Calculations on the Na–H complex (Na(Mg)–H(i)) in MgO in Fm-3m (charge 0, atom: Mg with 6 O at 1.98 to 2.29 Å and 1 H at 2.00 Å, 2.0 Å from the defect) with PBEsol ΔSCF on r2SCAN geometries (remark: such values missed their lab check, which had only other elements; the frozen core may make Mg's shifts 10 to 20% too large) yield a Mg 2p BE shift vs. pristine crystal of 0.27 eV. Calculations on the Mg–N complex (Mg(C)–N(C)) in C in Fd-3m (charge -1, atom: Mg with 1 N at 1.81 Å and 13 C at 1.83 to 2.58 Å, part of the defect) with PBEsol ΔSCF on r2SCAN geometries (remark: such values missed their lab check, which had only other elements; one k-point can split like atoms by about 0.3 eV; the frozen core may make Mg's shifts 10 to 20% too large) yield a Mg 2p XPS chemical shift vs. Mg on the C site (q = -2) of 1.56 eV. Calculations on Mg on In's site next to Zr on In's site in bixbyite In2O3 in Ia-3 (charge 0, on the In site with 6 O at 2.18 Å and the In site with 6 O at 2.13 to 2.23 Å, atom: Mg with 6 O at 2.11 to 2.23 Å, part of the defect) with HSE06 ΔSCF on r2SCAN geometries (remark: such values missed their lab check, which had only other elements; the frozen core may make Mg's shifts 10 to 20% too large) yield a Mg 2p XPS chemical shift vs. Mg on the In site (q = -1) of 0.50 eV. With PBEsol ΔSCF on r2SCAN geometries, we obtain for the Al–Mg complex (Al(Ga)–Mg(Ga)) in monoclinic Ga2O3 (charge -1, on the Ga site with 6 O at 1.94 to 2.08 Å, atom: Mg with 6 O at 1.98 to 2.15 Å, part of the defect) (remark: such values missed their lab check, which had only other elements; the frozen core may make Mg's shifts 10 to 20% too large) a Mg 2p XPS chemical shift vs. Mg on the Ga site (q = -1) of 0.05 eV.